{"formula": "4H-SiC", "sg": "P63mc", "case": "Ge on Si's site next to a vacancy of C, in its lowest form at each charge", "xc": "DD-r2SCAN", "remark": "not checked against measurements", "lowest principal elastic dipole moment at charge +1 and EF = Ev (positive sign: defect expands the lattice) [eV]": -3.9, "intermediate principal value of the force dipole tensor (elastic dipole, positive for dilation of the crystal) in the +1 charge state, EF at the valence band top [eV]": -1.0, "most positive principal value of the elastic dipole tensor for charge state +1, Fermi level pinned at the VBM (positive for an expansive defect) [eV]": 9.8}
{"formula": "α-Al2O3", "case": "Zn–N complex (Zn_Al–N_O), energetically preferred configuration in each charge state", "xc": "DD-r2SCAN", "remark": "the pair may not be bound; not checked against measurements", "lowest principal elastic dipole moment at charge -2 and EF = Ev (positive sign: defect expands the lattice) [eV]": 4.5, "intermediate principal value of the force dipole tensor (elastic dipole, positive for dilation of the crystal) in the -2 charge state, EF at the valence band top [eV]": 23.4, "most positive principal value of the elastic dipole tensor for charge state -2, Fermi level pinned at the VBM (positive for an expansive defect) [eV]": 25.0}